Simulation summary

1. Sn monomer on Ti(0001): RPBE (remark: the same calculation in r2SCAN+rVV10 missed its lab check on metal adatoms) adsorption energy from the free atom (negative if bound) -3.775 eV
2. individual copper atom adsorbed on the (111) surface of aluminum under an equibiaxial compressive strain of 3%: RPBE (remark: the same calculation in r2SCAN+rVV10 missed its lab check on metal adatoms) adsorption energy from the free atom (negative if bound) -2.309 eV
3. isolated Mn_ad on Pt(111) (biaxial tension, ε = 3%): r2SCAN+rVV10 (remark: this method missed its lab check on metal adatoms; the slab's magnetism may be an artefact) adsorption energy from the free atom (negative if bound) -4.364 eV
4. Cl monomer on Pd(100): PBEsol (remark: not checked against measurements) adsorption energy from the free atom (negative if bound) -3.809 eV
5. individual tungsten atom adsorbed on the (111) surface of silver under an equibiaxial compressive strain of 3%: r2SCAN+rVV10 (remark: this method missed its lab check on metal adatoms) adsorption energy from the free atom (negative if bound) -2.236 eV
6. a single H adatom on Ru(10-10): r2SCAN+rVV10 (remark: not checked against measurements; the slab's magnetism may be an artefact) adsorption energy from the free atom (negative if bound) -2.962 eV